Simulation summary

Calculations on Sb on the Se site in 1T-titanium diselenide (P-3m1) (sublattice concentration 1/18) with r²SCAN+D3(BJ) yield a density of states N(E) averaged over approximately EF ± 0.4 eV of 0.321 states/eV per atom.

With DFT-PBE, we obtain for Pb substituting for Al in TiCuAl4 (I4/mmm) (1 in 16) (remark: doubtful: it includes the strain energy of another functional's geometry) a substitutional energy of 0.03 eV.

Calculations on the (100) surface of Y2ScInN4 (I4/mmm) (11.9 Å film) with PET-OMat-S (machine-learned potential) yield a surface energy of 0.84 J/m^2.

With DFT-PBEsol, we obtain for Ta2NbWO8 (P-1) a formation energy from the elements of -2.49 eV per atom.